We ran r2SCAN on HSE06 geometries on an O-site vacancy in α-quartz GeO2 (space group P3121) (charge +1, spin 1/2, about C1 symmetry, nucleus: Ge with 4 O at 1.70 to 1.92 Å, part of the defect, 4.39 Å from the atom with the most spin) (remark: this charge is never the stable one) and found that its C_Q(⁷³Ge) is -60.9 MHz and its local spin population from Voronoi analysis is 0.002 electrons.